First-principles data

As$_{2}$BaGeO$_{8}$ (C2/m, no. 12), ε$_{biax}$ = -2% in the (001) plane / PET-MAD-S 1.6 (machine-learned potential) / energy difference ΔE with respect to the unstrained lattice: 7.017 meV atom⁻¹ / average in-plane stress (tensile positive): -4.115 GPa
K$_{2}$O$_{6}$TeTi (Fm$\bar{3}$m, no. 225), same cell size and shape as K$_{2}$HfTeO$_{6}$ / PBEsol (remark: without LO-TO splitting) / highest optical phonon frequency at Γ: 714 cm-1
LiNa$_{2}$S$_{4}$Ta (P$\bar{4}$2m, no. 111), -2% uniaxial strain parallel to [100] / PET-OMat-S+D3(BJ) (machine-learned potential) / V/N: 33.4 Å³/atom
O$_{4}$SSb$_{4}$Te (Cmmm, no. 65) / PBEsol (remark: without LO-TO splitting) / highest optical phonon frequency at Γ: 429 cm-1